Formula  Space group  Method  Result
orthorhombic FeCo2Sn3  Cmmm, No. 65  r²SCAN  bulk modulus B0 118 GPa
(011)-oriented orthorhombic VCr2C2 surface  Cmcm, No. 63  r²SCAN+rVV10  work function Φ 4.07 eV